Compound  Symmetry  Method  Computed bandgap energy [eV]
α-NaOH  Cmcm  rev-vdW-DF2  2.94
RbBS2  R3m  DFT-HSE06  3.84